First-principles data

We ran rev-vdW-DF2 on the band of the Si-O stretch of O bonded to two Hf and Si (mixed with the symmetric N-C stretch of CH3 bonded to N; one mode per cell) at the reacting site after the step SiMe2(NMe2)2 → SiMe2(NMe2)* + NMe2* on HfO₂(1̄11) (monoclinic, clean surface) (1.3 nm² cell) (remark: not checked against measurements; the product may have lower forms) and found that its IR band intensity per simulation cell (electric field along the surface normal) is 26 km/mol.

When the band of the umbrella of CH3 bonded to C (mixed with the wag of CH2 bonded to C and N; 8 modes per cell) at the reacting site after the step O-H* + Hf(NEt2)4 → O-Hf(NEt2)3* + HNEt2 on hydroxylated (101) face of α-cristobalite SiO₂ with 4.9 OH nm⁻² present as single silanols (1.6 nm² cell) is calculated with r2SCAN+rVV10 (remark: not checked against measurements; the product may have lower forms), the IR band intensity per simulation cell (electric field along the surface normal) is 17 km/mol.

We ran rev-vdW-DF2 on the band of the bend of SiH bonded to three Si (4 modes per cell) beside the reacting site before the step AsH3(g) → AsH2* + H* (at two bonded surface atoms (bare Ge and bare Ge)) on otherwise H-terminated Si(110) (1.3 nm² cell) (remark: not checked against measurements) and found that its IR band intensity per simulation cell (electric field along the surface normal) is 1.6 km/mol.

When the band of the bend of OH bonded to Ga and In (mixed with the scissor of SiH2 bonded to two O; the 2nd highest in wavenumber of 5 such; one mode per cell) at the reacting site after the step O-SiH2(NEt2)* + H2O → O-SiH2(OH)* + HNEt2 (earlier: SiH2(NEt2)2 binds at O-H and loses NEt2 as HNEt2) on a-InGaZnO₄ (6.9 OH/nm²) (1.2 nm² cell) is calculated with r2SCAN+rVV10 (remark: not checked against measurements; one small patch, and a learned potential made the glass; the product may have lower forms), the IR band intensity per simulation cell (electric field along the surface normal) is 1.3 km/mol.